Computed values

orthorhombic boron nitride (space group No. 42), -2.4% uniaxial strain parallel to [100]
functional: LDA
lowest optical phonon at the zone centre (negative if imaginary): 749.3 cm⁻¹

trigonal C2SiZr (space group No. 156)
functional: PET-OMAD-S (machine-learned potential)
lowest optical phonon at the zone centre (negative if imaginary): 12.45 cm⁻¹

tetragonal AsNa (space group No. 123)
functional: PET-MAD-S 1.6 (machine-learned potential)
lowest optical phonon at the zone centre (negative if imaginary): 137.9 cm⁻¹

tetragonal HfO6Sr2Ti (space group No. 87)
functional: SevenNet-0 (machine-learned potential)
lowest optical phonon at the zone centre (negative if imaginary): -52.21 cm⁻¹

MoP (space group P-6m2), -2% biaxial strain in the (10-10) plane
functional: PBE
lowest optical phonon at the zone centre (negative if imaginary): 410.1 cm⁻¹

tetragonal CGePb2 (space group No. 115)
functional: PET-OMAD-S (machine-learned potential)
lowest optical phonon at the zone centre (negative if imaginary): 49.83 cm⁻¹

Cr3TaCN3 (space group P3m1), -1.6% uniaxial strain along [0001]
functional: PET-MAD-S 1.6 (machine-learned potential)
lowest optical phonon at the zone centre (negative if imaginary): 141.6 cm⁻¹

rhombohedral BInN2 (space group No. 160)
functional: PET-MAD-S 1.6 (machine-learned potential)
lowest optical phonon at the zone centre (negative if imaginary): 161.5 cm⁻¹

hafnium(IV) telluride, freestanding sheet, biaxial in-plane strain ε = +1%
functional: PW91
lowest optical phonon at the zone centre (negative if imaginary): 83.21 cm⁻¹

tetragonal hafnium zirconate (space group No. 115), (100) biaxial strain, ε∥ = +3%, ε⊥ = 0
functional: r2SCAN
lowest optical phonon at the zone centre (negative if imaginary): -80.30 cm⁻¹
mean electronic relative permittivity: 4.839
long-wavelength refractive index (mean over directions): 2.200

cubic perovskite KSnI3 (space group Pm-3m), at 6 GPa
functional: r2SCAN
remark: doubtful: the k-mesh, or the interpolation on it, may be too coarse
lowest optical phonon at the zone centre (negative if imaginary): -29.44 cm⁻¹

tetragonal Al5In2P7 (space group No. 119)
functional: SevenNet-l3i5 (machine-learned potential)
lowest optical phonon at the zone centre (negative if imaginary): 55.14 cm⁻¹

InAlPSb (space group R3m)
functional: PBEsol
lowest optical phonon at the zone centre (negative if imaginary): 49.80 cm⁻¹

cubic AsGaNi (space group No. 216)
functional: LDA
lowest optical phonon at the zone centre (negative if imaginary): 177.3 cm⁻¹

trigonal I6Pb2Zn (space group No. 156)
functional: SevenNet-l3i5+D3(BJ) (machine-learned potential)
lowest optical phonon at the zone centre (negative if imaginary): 10.08 cm⁻¹

BiSb3SeTe5 (space group Cm)
functional: PET-MAD-S 1.6+D3(BJ) (machine-learned potential)
lowest optical phonon at the zone centre (negative if imaginary): 17.90 cm⁻¹

orthorhombic titanium orthosilicate (space group No. 65)
functional: rigid-ion Morse (force field)
lowest optical phonon at the zone centre (negative if imaginary): 38.26 cm⁻¹

orthorhombic GeSi7 (space group No. 38), at 1.5 GPa
functional: PBEsol
lowest optical phonon at the zone centre (negative if imaginary): 82.32 cm⁻¹

InGaN2 (space group P3m1)
functional: PBEsol
lowest optical phonon at the zone centre (negative if imaginary): 104.5 cm⁻¹

trigonal GaN3ScY (space group No. 156)
functional: PBE
lowest optical phonon at the zone centre (negative if imaginary): 82.07 cm⁻¹
mean electronic relative permittivity: 9.693

CdZn5STe5 (space group P3m1)
functional: SevenNet-l3i5 (machine-learned potential)
lowest optical phonon at the zone centre (negative if imaginary): 22.77 cm⁻¹

trigonal LaLuO2S (space group No. 156)
functional: PBE
lowest optical phonon at the zone centre (negative if imaginary): 44.09 cm⁻¹
mean electronic relative permittivity: 4.169
long-wavelength refractive index (mean over directions): 2.042
birefringence (extraordinary less ordinary index): -0.151

HgZnTe2 (space group R3m), +3.6% biaxial strain in the (11-20) plane, other dimensions held
functional: PBE
lowest optical phonon at the zone centre (negative if imaginary): 33.20 cm⁻¹

TiNbSi2 (space group R-3m)
functional: PET-MAD-S 1.6 (machine-learned potential)
lowest optical phonon at the zone centre (negative if imaginary): 194.9 cm⁻¹